| Crystal | Symmetry | System | Functional | Remark | Result |
|---|---|---|---|---|---|
| FePtCoNi | Pmmm | - | DFT-PBE | - | crystal density 12.28 g/cc; average nearest-neighbour interatomic distance 2.581 Å; cell parameter a 3.640 Å; length of lattice vector b 3.660 Å; lattice constant c 3.742 Å; mean distance between the cobalt site and the 12 closest atoms 2.603 Å |
| Sr2HfMnO6 | P4/mmm | at 15 GPa | SevenNet-l3i5 (machine-learned potential) | not the ground state | volume 12.0 Å³/atom |
| PF5 | P6_3/mmc | - | r2SCAN+D3(BJ) | doubtful | electron effective mass m* 0.69 m0 |
| AlB3N4 | C2/m | - | HSE06@PBE | - | calculated min. direct gap 4.232 eV |
| PdPb4 | Ccce | - | DFT-PBEsol | - | cell parameter a 6.710 Å; length of lattice vector b 12.20 Å; lattice constant c 6.568 Å; crystal density 11.56 g/cc; average nearest-neighbour interatomic distance 2.863 Å; shortest Pd–neighbor distance in the first coordination shell 2.863 Å |
| Ga4PAs2Sb | Cm | - | PET-MAD-S 1.6+D3(BJ) (machine-learned potential) | - | volume 23.2 Å³/atom |
| Cs2ZrF4Br2 | P4/mmm | uniaxial strain ε = -1% along [001] | DFT-PBEsol | - | volume 25.2 Å³/atom |
| hexagonal LiO | - | - | DFT-r2SCAN | - | hole effective mass (harmonic mean over directions) 3.050 m0 |